First-principles data

At the scalar-relativistic r2SCAN level, a free pair of neutral helium and barium atoms (lowest electronic state found, relative to the separate atoms) (remark: not checked against measurements) shows an interaction energy (0.35 Å apart) of 672.2 eV, an interaction energy (0.4 Å apart) of 488.4 eV, an interaction energy (0.45 Å apart) of 366.6 eV, an interaction energy (0.5 Å apart) of 281.6 eV, an interaction energy (0.6 Å apart) of 172.0 eV and an interaction energy (0.7 Å apart) of 107.9 eV.
According to PBEsol on rescaled r2SCAN geometries, an isolated 1.18 nm thick (111) slab of Al3Sc (Pm-3m) (5 atomic layers, with 3.5 H atoms/nm² adsorbed in an ordered layer on the top face) (remark: not checked against measurements) has an adsorption energy per H atom (against ½ H2, negative if bound, without zero-point energy) of -0.48 eV.
According to r2SCAN+rVV10, antipolar orthorhombic (Pbca) Hf0.5Zr0.5O2 with Al on 6.25% of the cation sites and compensating vacancies on 1.56% of the O sites (clamped to the polar phase's (111) plane at -1% biaxial strain, in its own lowest orientation, one quasi-random Hf15Zr15Al2O63 cell) has an effective coordination number of Al of 5.1, a mean bond length of Al of 1.930 Å, an effective coordination number of Hf of 6.8, a mean bond length of Hf of 2.125 Å, an effective coordination number of Zr of 6.7 and a mean bond length of Zr of 2.134 Å.
At the DD-r2SCAN level, a cobalt interstitial defect (Co(i)) in sapphire (Al2O3) (net spin 2 μB at charge +3 and 3 μB at charge +2, in a metastable form at charge +3) (remark: a lower electronic state was found; from an extrapolated curve; such barriers missed their lab check, and real ones can be far lower) shows a classical capture barrier from the configuration-coordinate curves (hole capture at charge +2) of 0.00 eV.
According to transition-state theory on HSE06-D3(BJ)//r2SCAN+rVV10, the reaction [C4H6O2]H* + RuO4 → [C4H6O2]ORuO2(OH)* at a full inhibitor layer of butanoic acid (bound by nPrCOOH + NH2* → C4H7O2* + NH3; 4.3 per nm²), less one molecule per cell, on a-Si3N4 surface bearing 4.3 NH2 groups and 4.3 NH groups per nm² (1.16 nm² cell, gas at 10 Pa) (remark: not checked against measurements; its edge-sharing tetrahedra may be unusually reactive; its electronic state is in doubt; one patch of a glass that a learned potential made; the slab has a lower form; with estimated vibrations) has a Arrhenius activation energy of the reaction from the adsorbed state (250 °C) of 0.82 eV, a log10 of the rate constant of the reaction from the adsorbed state in s⁻¹ (250 °C) of 4.4, a log10 of the reverse rate constant in s⁻¹ (250 °C) of -9.3 and a log10 of the reaction probability per collision (250 °C) of -8.4.
At the r2SCAN+rVV10 level, the reaction [C2H5O]* + MoCl5 → Cl* + [C2H5O]MoCl4 at a full inhibitor layer of ethanol (bound by EtOH + OH* → C2H5O* + H2O; 3.4 per nm²), less one molecule per cell, on amorphous SiO2 surface with an OH density of 4.1 nm⁻² (1.45 nm² cell) (remark: not checked against measurements; one patch of a glass that a learned potential made; the slab has a lower form) shows a transition-state energy (relative to the separated reactants) of 0.30 eV, an activation barrier (from the adsorbed state) of 1.38 eV, a reaction energy (from the separated reactants to the adsorbed products) of -0.56 eV and a reaction energy (from the separated reactants to the separated products) of -0.03 eV.
According to LAK ΔSCF on r2SCAN geometries, the nearest metal to an H on metal at an O vacancy holding one H (charge +1) in amorphous Ga-Zn oxide (Ga:Zn = 5:1) (remark: not checked against measurements; a learned potential made the glass; some sites include a lasting rearrangement of the glass) has a scatter (1σ) of the core-level Ga 2p binding-energy shift (over 6 sites where that is Ga) of 0.19 eV.
At the PBEsol level, the band of the Si-H stretch of SiH bonded to three C (3 modes per cell) at the reacting site after the step Si-H* + SiMe3(NMe2) → Si-SiMe3* + HNMe2 on hydrogen-terminated Si-face 4H-SiC(0001) surface (one H on each surface Si) (1.0 nm² cell) (remark: the product may have lower forms) shows a harmonic wavenumber (intensity-weighted mean) of 2198 cm-1.
According to HSE06, rhenium replacing hafnium (Re(Hf)) in baddeleyite-type HfO2 (net spin 3 μB at charge 0 and 2 μB at charge -1) (remark: the host also self-traps holes; such values missed their lab check) has an emission width at 0 K (hole capture at charge -1) of 0.52 eV.
According to a collision-limit estimate on ωB97M-V//PBE0-D3(BJ), the gas-phase reaction RhCp(CO)(OH2) → RhCp(OH2) + CO (remark: not checked against measurements; unsure, as CCSD(T) disagrees) has a log10 of an upper bound on the high-pressure rate constant in s⁻¹ (200 °C) of -1.3, a log10 of an upper bound on the high-pressure rate constant in s⁻¹ (300 °C) of 2.2 and a log10 of an upper bound on the high-pressure rate constant in s⁻¹ (400 °C) of 4.7.
At the ωB97X-D3(BJ) level, gaseous CF3CF=CHF⁺ (doublet, cation of: (Z)-1,2,3,3,3-pentafluoropropene) shows a shortest C-F bond length of 1.269 Å, a longest C-F bond length of 1.318 Å, a C-H bond length of 1.089 Å, a shortest C-C bond length of 1.416 Å and a longest C-C bond length of 1.547 Å.
According to rev-vdW-DF2//r2SCAN+rVV10, the reaction Ru(PhEt)(Et-chd) → Ru(PhEt)* + Et-chd (Ru(PhEt)(Et-chd) = (1-ethyl-1,4-cyclohexadiene)(ethylbenzene)ruthenium) on AlN(0001) with a mixed 3:1 NH2:NH3 termination, one group on every top Al atom (1.00 nm² cell) (remark: r2SCAN+rVV10 missed its lab check on barriers; a lower path may exist; crowded by its periodic images; from a constrained structure, not a true saddle; the polar slab has an unscreened field) has an activation barrier (from the adsorbed state) of 2.17 eV.
According to r2SCAN+rVV10, the reaction Cu* + 2 Cl* → Cu vacancy + CuCl2(g) at a top Cu atom (originally bonded to 4 Cl) on (001) facet of CuCl2 (1.67 nm² cell) (remark: not checked against measurements; a lower magnetic state may exist) has a desorption energy of the etch product of 3.57 eV.
According to a collision-limit estimate on PBE0-D3(BJ), the gas-phase reaction Mg(dmp)2 → Mg(dmp) + dmp (dmp: 3-dimethylaminopropyl) (remark: not checked against measurements) has a log10 of an upper bound on the high-pressure rate constant in s⁻¹ (200 °C) of -12.0, a log10 of an upper bound on the high-pressure rate constant in s⁻¹ (300 °C) of -6.1 and a log10 of an upper bound on the high-pressure rate constant in s⁻¹ (400 °C) of -2.0.
According to ωB97M-V//ωB97X-D3(BJ), the gas-phase dissociation MgH(OMe) → Mg(OMe) + H (remark: not checked against measurements) has a bond dissociation energy at 0 K of 3.09 eV.
At the ωB97M-V//ωB97X-D3(BJ) level, the gas-phase ion-pair formation e⁻ + tBu → CMe2⁺ + CH3⁻ + e⁻ (parent molecule: tert-butyl radical) (remark: not checked against measurements) shows a thermochemical threshold energy at 0 K of 11.43 eV.
According to ωB97M-V//ωB97X-D3(BJ), dissociative electron capture by gaseous ZrCl4(OH2) to give ZrCl3(OH2)⁻ and atomic chlorine (remark: not checked against measurements; a ground state's spin is unsure) has a thermochemical threshold energy at 0 K of 3.61 eV.
According to rev-vdW-DF2, EtOH adsorbed on Ru(0001), with a quarter layer of O in hcp hollows (2×2) (coverage 0.99 per nm², intact) (remark: not checked against measurements) has an adsorption energy (negative if bound) of -1.04 eV.
At the r2SCAN with semicore states level, an O atom (bonded to 1 In and 2 Ga at 1.82 to 2.23 Å) in amorphous In-Ga-Zn oxide (In:Ga:Zn = 2:2:1) (defect-free, quenched sample 3) (remark: such values missed their lab check; a learned potential made the glass) shows a quadrupole coupling C_Q of ¹⁷O of 5.01 MHz.
At the rev-vdW-DF2 level, H2 on Al/Ni-terminated NiAl(110) with 8.5 preadsorbed CH3 per nm² (0.94 nm² cell) (remark: this method missed its lab check on clean surfaces) shows an adsorption energy (negative if bound) of -0.06 eV and a change in adsorption energy from the clean surface (positive if weaker) of -0.02 eV.
At the rev-vdW-DF2 level, substitutional Si on the Co site 0.1 Å beneath the Co/Si-terminated (100) surface of CoSi (remark: this method missed its lab check on pure metals; run without spin, though it may be magnetic) shows a segregation energy (from the like site 4.3 Å deep, negative if this site is favored) of -2.06 eV.
At the r²SCAN level, an In atom (neighbours O at 2.07, 2.08, 2.09, 2.26 and 2.49 Å; nearest metal Ga at 3.21 Å; 2.81 Å from the defect) at interstitial H (charge +1; as a hydroxyl; nearest metals In at 2.7 Å, In at 2.8 Å, Zn at 2.9 Å, In at 3.2 Å and In at 3.6 Å) in low-density non-crystalline InGaZnO4 (mass density 4.75 g/cm³) (remark: not checked against measurements; a learned potential made the glass; includes a lasting rearrangement of the glass; without the cell's charged background, about 0.2 eV higher per unit of positive charge; with the core hole its sign may differ) shows an initial-state In 1s binding-energy shift (relative to its element's mean in the defect-free film) of 0.51 eV and an initial-state In 1s binding-energy shift (relative to the same atom without the defect) of 0.53 eV.
According to rev-vdW-DF2//r2SCAN+rVV10, the reaction H* + H* → H2(g) (recombinative desorption) at two bonded surface atoms (Ga-H and N-H) on otherwise clean GaN(10-10), strained by +3.0% in its plane (1.40 nm² cell) (remark: r2SCAN+rVV10 missed its lab check on barriers) has an activation barrier of 2.30 eV and a reverse barrier (from the adsorbed products) of 0.71 eV.
According to HSE06, N on O's site in amorphous In-Zn oxide (In:Zn = 1:2) (remark: a learned potential made the glass; not checked against measurements, and a related check on crystals missed; a single hole may be bound too weakly) has a standard deviation over sites of the effective correlation energy U of 0.54 eV.
According to PBEsol, cation-codoped polar orthorhombic HfO2 containing La (6.25% of cation sites) and Nb (6.25% of cation sites) ((001) film at 0% biaxial strain, one quasi-random Hf28La2Nb2O64 cell, single domain, axis 1 the long one and 3 along the polarization as counted from fluorite) (remark: not checked against measurements) has a piezoelectric constant d33,f of a clamped film (along its normal) of -4.22 pm/V.
According to r2SCAN-D4//ωB97X-D3(BJ), dissociative ionization of gaseous MoO2(NH2) by electron impact to give MoO2 + NH2⁺ + 2 e⁻ (remark: not checked against measurements) has a thermochemical threshold energy at 0 K of 15.20 eV.
According to ωB97M(2)//PBE0-D3(BJ), the gas-phase reaction Ti(SH)4 → Ti(SH)3 + SH (remark: not checked against measurements) has a bond dissociation enthalpy at 298 K of 312.2 kJ/mol.
At the harmonic transition-state theory on rev-vdW-DF2 level, the reaction Rh(CH3)F5* + H* → RhF5* + CH4* on Rh(111) (remark: this method missed its lab check on barriers; the saddle is only one stage's, and another may be higher; a much lower path may exist; DFT didn't follow the whole path) shows a log10 of the forward rate constant in s⁻¹ (200 °C, per site at unit coverages) of 0.0, a log10 of the forward rate constant in s⁻¹ (300 °C, per site at unit coverages) of 2.2, a log10 of the forward rate constant in s⁻¹ (400 °C, per site at unit coverages) of 3.9 and a log10 of the backward rate constant in s⁻¹ (300 °C, per site at unit coverages) of -3.7.
At the r2SCAN-D4/SMD//B3LYP-D4 level, HCl-mediated Ge–Si bond scission in the SiGe model cluster Ge(SiH3)(OH)2-SiH3 in water (3 further explicit waters, etchant at 1 mol/L, its parts already together, direct path with no adduct) (remark: this method missed its lab check) shows a Gibbs energy of the reactant complex relative to the separated reactants (25 °C) of 7.7 kJ/mol, a Gibbs energy of the first transition state relative to the separated reactants (Ge-Cl forms and Ge-Si breaks, 25 °C) of 142.2 kJ/mol, a Gibbs energy of the intermediate relative to the separated reactants (with the bond broken and a new group on the center, 25 °C) of 135.9 kJ/mol and a Gibbs energy of the product complex relative to the separated reactants (25 °C) of -18.6 kJ/mol.
According to rev-vdW-DF2, the dissociation of CH3C* into CH2C* and H* on the Si-terminated HfSi(210) surface (lattice parameters b < c < a) has a C-H distance in the transition state (breaking bond) of 1.65 Å, a magnitude of the transition state's imaginary frequency (rigid slab) of 1003 cm-1, a net Bader charge on the adsorbate in the transition state of -1.71 e and a zero-point correction to the forward barrier of -0.14 eV.
According to optB88-vdW//rev-vdW-DF2, NH-precovered Mo(110) (10.7 NH per nm²) with adsorbed MoCl4 (1.12 nm² cell) (remark: the same calculation in rev-vdW-DF2 missed its lab check on clean surfaces; the layer rearranges into a higher form than its reference, and a lower one may exist; an adsorbed state may be short-lived) has an adsorption energy (negative if bound) of -2.40 eV.
According to ωB97M-V//ωB97X-D3(BJ), gaseous Hf(NMe2)2(OH)⁺ (cation of: bis(dimethylamido)(hydroxo)hafnium) has a ground-state spin multiplicity of 1.